Simulation summary

harmonic transition-state theory on rev-vdW-DF2 predicts that the elementary step C2H2_ad → 2 CH_ad on Ru(0001) with an O precoverage of 3.9 × 10¹⁴ atoms/cm² (cell cross-section 1.02 nm^2) (remark: this method missed its lab check on clean surfaces' barriers; any barrier to entering the layer is left out) has a base-10 logarithm of the reaction probability per incident gas molecule at 300 °C, if not blocked by the layer of 0.0.

harmonic transition-state theory on r2SCAN+rVV10//rev-vdW-DF2 predicts that Mo(N(CH3)2)4* dissociation to Mo(CH3NCH2)(N(CH3)2)3* + H* on the Mo(110) slab with a pre-existing Si adlayer of 14.3 atoms per nm² (cell cross-section 1.75 nm^2) (remark: the same calculation in rev-vdW-DF2 missed its lab check on clean surfaces' barriers) has a log10 of the reaction probability per gas-surface collision at 300 °C of 0.0.

harmonic transition-state theory on RPBE//rev-vdW-DF2 predicts that the elementary step C2H2_ad → 2 CH_ad on Rh(111) with an I precoverage of 4.0 × 10¹⁴ atoms/cm² (cell cross-section 1.01 nm^2) (remark: any barrier to entering the layer is left out; only an estimate, as no saddle converged) has a base-10 logarithm of the reaction probability per incident gas molecule at 300 °C, if not blocked by the layer of 0.0.

harmonic transition-state theory on optB88-vdW//rev-vdW-DF2 gives Ir(acac)3* → Ir(acac)2* + acac* on O-precovered Ir(111) (5.0 O/nm²) (1.61 nm² cell, acac: acetylacetonate) (remark: the same calculation in rev-vdW-DF2 missed its lab check on clean surfaces' barriers; any barrier to entering the layer is left out; DFT didn't follow the whole path; may be too fast, as any rise to the separated fragments isn't counted) a base-10 logarithm of the reaction probability per incident gas molecule at 300 °C, if not blocked by the layer of -2.5.

harmonic transition-state theory on RPBE//rev-vdW-DF2 predicts that the reaction Cu(acac)2* → Cu(CH3C(O)CHC(CH2)O)(acac)* + H* on Al-terminated θ-CuAl2(001) precovered with 3.8 CH3 per nm² (1.83 nm² cell, acac: acetylacetonate) (remark: the surface itself rearranges; the search may have missed a lower arrangement of the layer; may be too fast, as any rise to the separated fragments isn't counted) has a base-10 logarithm of the reaction probability per incident gas molecule at 300 °C, if not blocked by the layer of -7.6.